Computed values

| crystal | case | functional | remark | result |
|---|---|---|---|---|
| H-terminated Si(110) except at the reaction site | reaction SnH3* → SnH* + H2(g) (elimination from an adsorbed fragment; the group's H leaves with one of its own H atoms) at two bonded surface atoms (Ge-SnH3 and Ge-H), slab model with a 1.25 nm² lateral cell | ωB97M-V//r2SCAN+rVV10 with a CCSD(T) cluster correction | not checked against measurements; a higher saddle may lie on the way; the surface rearranged as it relaxed | activation barrier 1.50 eV; reverse barrier (from the adsorbed products) 0.97 eV |
| m-ZrO2(-111) hydroxylated with 4.5 bridging OH nm⁻² | reaction C3H9Si* + H2O → C3H10OSi + H* at a full inhibitor layer of (dimethylamino)trimethylsilane (bound by SiMe3(NMe2) + H* → SiC3H9* + C2H7N; 3.0 per nm²), 1.33 nm² of surface per supercell | r2SCAN+rVV10 | this method missed its lab check on layers' densities and losses; a lower path may exist | activation barrier (from the adsorbed state) 1.25 eV; transition-state energy (relative to the separated reactants) 0.36 eV |
| H-covered 4H-SiC(0001) with bilayer steps, apart from the reacting sites | reaction Al(CH3)3(g) → Al(CH3)2* + CH3* (dissociative adsorption) at two neighbouring atoms of a step's edge (bare C and bare C), slab model with a 2.62 nm² lateral cell | HSE06-D3(BJ)//r2SCAN+rVV10 | r2SCAN+rVV10 missed its lab check on barriers; a barrierless path may exist; a lower path may exist; a spin crossing wasn't calculated; its electronic state is in doubt | activation barrier (from the adsorbed state) 1.18 eV; transition-state energy (relative to the separated reactants) 0.56 eV; reverse barrier 4.24 eV; overall barrier (largest rise from any state to a later one) 1.18 eV |
| H-covered Si(001)-2×1, with one Ga atom just under the site | reaction H* + H* → H2(g) (recombinative desorption) at the two atoms of one dimer (Si-H and Si-H), 2.36 nm² cell | r2SCAN+rVV10 | this method missed its lab check on barriers | activation barrier 1.98 eV; reverse barrier (from the adsorbed products) 0.58 eV |